Computed values

r2SCAN gives a Co atom occupying a Ti lattice site (Co_Ti) in Ti2N (P4_2/mnm) a Co magnetic moment of 1.55 μ_B, a relaxation volume of -3.7 Å^3 and a minimum Co-N distance of 1.98 Å.